Computed values

* Ta$_{5}$N$_{6}$ (P6$_{3}$/mcm), substitutional Nb on the Ta site (Nb$_{Ta}$), lowest-energy inequivalent site: DFT (r2SCAN) Nb Bader charge 1.66 e, magnetic moment on the Nb atom 0 μ_B, V$_{rel}$ 0.3 Å³, minimum Nb-N distance 2.20 Å
* hafnium nitride (HfN) (Fm$\bar{3}$m), vacancy-mediated migration of Nb, occupying the Hf lattice site, associated with a missing Hf atom: DFT (r2SCAN) QTAIM (Bader) net atomic charge of Nb at the saddle point 1.49 e, μ(Nb) at the transition state 0 μ_B, transition-state relaxation volume 2.8 Å³, shortest Nb–N separation in the transition-state geometry 1.98 Å
* monoclinic ZrO2 (P21/c), Nb on Zr's site next to interstitial F, charge 0, atom: Nb with 7 O at 1.92 to 2.30 Å, part of the defect: DFT (r2SCAN) ground-state Bader charge of Nb 2.82 e
* an extra Nb atom in hydrogenated amorphous silicon nitride (SiN:H) with 20% H, charge +1, mean over cells' lowest sites: DFT (r2SCAN) (remark: the glass is a bond-switching model) net Bader charge of Nb 2.00 e, net spin moment 0.5 μ_B